Computed values

YNi2Al2 (#139) by HSE12s+SOC → density of electronic states g(E) within roughly 0.2 eV on either side of the Fermi level 0.514 states/eV per atom
ordered W0.4Mo0.6S1.2Se0.8 (#8) by rVV10 → enthalpy of formation -0.78 eV per atom
ULa2O6 (P-3m1), (11-20) surface, 3.9 Å film by BLYP → E_vac − E_CBM 3.26 eV
Zr2AuZn (#139), neutral vacant Zn site (Va(Zn)), 32-atom supercell, referenced to the pure elements by PBEsol → formation energy 1.94 eV
UNCl (#129) by HSE06 → largest atomic spin magnetic moment 1.575 Bohr magnetons
MgCd4Te5 (R3m), (11-20) surface, 4.6 Å film by SG4 → E_vac − E_CBM 3.20 eV
MgGaAlSe2Te2 (#5) by HLE17 (remark: doubtful) → reciprocal of the direction-averaged inverse hole effective mass 0.550 m0
V4C3(11-20) surface (#166), slab thickness = 5.8 Å by N12 → work function 3.59 eV
Cu3AgSn2S4Se2 (#1) by HSE06 (remark: doubtful: it includes the strain energy of another functional's geometry) → mixing energy relative to Ag2SnS2Se and Cu2SnS2Se in the Cmc21 structure 4.766 meV atom⁻¹
CuFeSb (#160), Co substituting for Cu (Co(Cu)) (8-fold site), sublattice concentration 1/8 by PBEsol → density of electronic states g(E) within roughly 0.4 eV on either side of the Fermi level 0.665 states/eV per atom, spin polarization P close to the Fermi level -14.57 %, largest atomic spin magnetic moment 2.597 Bohr magnetons
K2VBr6 (#12) by PBEsol → net magnetization 0.11 μB/atom
LaCrS3 (#62) by r2SCAN → largest atomic spin magnetic moment 2.892 Bohr magnetons
MgNi2In4(10-11) surface (#166), slab thickness = 7.4 Å by PBEsol → work function 4.08 eV
NbIr8 (I4/mmm) by PET-OMAD-S (machine-learned potential) → enthalpy of formation -0.22 eV per atom
RhAuIn4(101) surface (#123), slab thickness = 3.7 Å by HSEsol → computed band gap Eg 0.00 eV
ordered YNi2Sn0.5Ge1.5 (#115), neutral Ge self-interstitial (Ge(i)), 30-atom supercell, referenced to the pure elements by vdW-DF-C09 (remark: doubtful: it includes the strain energy of another functional's geometry) → formation energy 1.83 eV